When a surface Ta atom (bonded to 10 Ta, and to S of the adsorbate; level with the adsorbate-free surface's top heavy atom; one of 3 alike) beside reacted EtSH (split into C2H5S (on Ta) and H (on Ta)) on bare Ta(110) (coverage 0.81 per nm²) is calculated with r2SCAN ΔSCF on r2SCAN+rVV10 geometries (remark: its lab check passed, but had no case like this; other products may be lower), the Ta 4f7/2 BE (vs. EF, one-point calibration to experiment) is 21.97 eV, the Ta 4f7/2 core-level shift with respect to the substrate line is 0.41 eV, the initial-state term of ΔEB(Ta 4f7/2) relative to the substrate line is 0.46 eV and the Ta 4f7/2 XPS shift due to final-state effects, measured from the substrate's own peak is -0.05 eV.